Simulation summary

* GaN, pair made of Sc incorporated on the Ga sublattice and Fe incorporated on the Ga sublattice, charge +1, spin 2, about C1 symmetry, nucleus: Sc with 4 N at 2.04 to 2.13 Å, part of the defect, 3.2 Å from the atom with the most spin: DD-PBE0 on HSE06 geometries (remark: transition-metal guests' couplings missed their lab check) isotropic ⁴⁵Sc hyperfine coupling constant A_iso 3.02 MHz, axial ⁴⁵Sc HFC parameter b (A_∥ = A_iso + 2b) 0.69 MHz
* HfZrO4 (Pc), Sc on Hf's site, polar orthorhombic phase, Hf and Zr in alternate (001) planes, charge 0, spin 1/2, about C1 symmetry, nucleus: Sc with 7 O at 2.11 to 2.32 Å, part of the defect, 2.16 Å from the atom with the most spin: PBEsol on HSE06 geometries (remark: transition-metal guests' couplings missed their lab check; a lower, rearranged state exists) isotropic ⁴⁵Sc hyperfine coupling constant A_iso -10.1 MHz, axial ⁴⁵Sc HFC parameter b (A_∥ = A_iso + 2b) -0.24 MHz
* tetragonal SrTiO3 (I4/mcm), pair made of Sc incorporated on the Ti sublattice and Na incorporated on the Sr sublattice, charge -1, spin 1/2, about C1 symmetry, nucleus: Sc with 6 O at 2.03 to 2.09 Å, part of the defect, 4.32 Å from the atom with the most spin: r²SCAN on HSE06 geometries (remark: transition-metal guests' couplings missed their lab check; this charge is never the stable one; some of the distortion may be the host's own) isotropic ⁴⁵Sc hyperfine coupling constant A_iso 1.54 MHz, axial ⁴⁵Sc HFC parameter b (A_∥ = A_iso + 2b) 1.28 MHz
* MgO (Fm-3m), Sc on Mg's site next to a vacancy of O, charge 0, spin 1/2, about C2v symmetry, nucleus: Sc with 5 O at 2.13 to 2.25 Å, part of the defect and with the most spin: HSE (remark: transition-metal guests' couplings missed their lab check; the orbital term is left out, and may be large) isotropic ⁴⁵Sc hyperfine coupling constant A_iso -52.8 MHz, axial ⁴⁵Sc HFC parameter b (A_∥ = A_iso + 2b) -34.5 MHz